DFT results

With r²SCAN, we obtain for FeMoB2 (Amm2) a D_calc of 7.661 g cm⁻³, an avg. NN distance rNN of 2.037 angstrom, an a of 3.029 angstrom, a b of 3.096 angstrom, a lattice constant c of 8.015 angstrom and a Fe-site bond length averaged over the 6 nearest neighbours of 2.236 angstrom.

With r2SCAN+rVV10, we obtain for C5As4 (R3c) (at p = 6 GPa) a D_calc of 5.246 g cm⁻³, an avg. NN distance rNN of 1.662 angstrom, a shortest bond length from As to its first coordination sphere of 1.807 angstrom, a distance from As to its farthest first-shell neighbor of 1.868 angstrom and a volumetric strain of -42.88 %.

Calculations on Li2CdSiTe4 (P1) with PBEsol yield a D_calc of 4.705 g cm⁻³, an avg. NN distance rNN of 2.603 angstrom, an a of 6.802 angstrom, a b of 6.910 angstrom, a lattice constant c of 10.02 angstrom and a Cd-site bond length averaged over the 3 nearest neighbours of 2.806 angstrom.

Calculations on Hg4PbSe4Te (Imm2) with r²SCAN yield a D_calc of 7.371 g cm⁻³, an avg. NN distance rNN of 2.733 angstrom, an a of 4.466 angstrom, a b of 4.533 angstrom, a lattice constant c of 32.34 angstrom and a Pb-site bond length averaged over the 4 nearest neighbours of 3.036 angstrom.

Calculations on In4AlAsSb4 (R3m) with r²SCAN yield a D_calc of 5.333 g cm⁻³, an avg. NN distance rNN of 2.718 angstrom, an a of 4.521 angstrom, a lattice constant c of 55.32 angstrom and an average distance from the As site to its first coordination shell of 2.460 angstrom.

With r²SCAN, we obtain for Sr2VS4 (I4/mmm) a D_calc of 3.695 g cm⁻³, an avg. NN distance rNN of 2.534 angstrom, an a of 4.538 angstrom, a lattice constant c of 15.47 angstrom and an average distance from the S site to its first coordination shell of 2.356 angstrom.

Calculations on WGaCl6 (F-43m) with r²SCAN yield a D_calc of 3.446 g cm⁻³, an avg. NN distance rNN of 2.460 angstrom, an a of 9.650 angstrom and a Ga-site bond length averaged over the 12 nearest neighbours of 3.413 angstrom.

Calculations on C20H13Br2N (P-1) with HSE06+D3 yield a D_calc of 1.643 g cm⁻³, an avg. NN distance rNN of 1.193 angstrom, an a of 9.216 angstrom, a b of 9.785 angstrom, a lattice constant c of 11.27 angstrom and a N-site bond length averaged over the 3 nearest neighbours of 1.395 angstrom.

Calculations on MgScAu4Zn2 (R3m) (R3m ordering, 75% unlike pairs) with r²SCAN yield a D_calc of 12.02 g cm⁻³, an avg. NN distance rNN of 2.745 angstrom, an a of 4.553 angstrom and a lattice constant c of 45.59 angstrom.

With r²SCAN, we obtain for TaW4Ru4 (I4/mmm) a D_calc of 15.86 g cm⁻³, an avg. NN distance rNN of 2.644 angstrom, an a of 9.433 angstrom, a lattice constant c of 3.107 angstrom and a Ru-site bond length averaged over the 8 nearest neighbours of 2.748 angstrom.

With rev-vdW-DF2, we obtain for InSH (Pm) a D_calc of 3.593 g cm⁻³, an avg. NN distance rNN of 1.944 angstrom, an a of 3.879 angstrom, a lattice constant c of 3.880 angstrom, a β angle of the conventional unit cell of 119.9 deg and an In-site bond length averaged over the 4 nearest neighbours of 2.605 angstrom.

Calculations on BaAg2SiS3Se (Cmm2) with HSE06 yield a D_calc of 4.793 g cm⁻³, an avg. NN distance rNN of 2.412 angstrom, an a of 9.619 angstrom, a b of 9.746 angstrom and a lattice constant c of 8.224 angstrom.